formula, system, theory, remark, ΔQ (0/-1) [amu^½ Å], ΔR_max between charge states 0 and -1 [Å]
beta-Si₃N₄, "phosphorus atom occupying a silicon lattice site neighboring a nitrogen-site vacancy, N site, CN = 3 (Si), d_avg = 1.74 Å, M = 0 μB (q = 0), 1 μB (q = -1)", DD-r2SCAN, one charge is never the lowest (negative U), 1.73, 0.15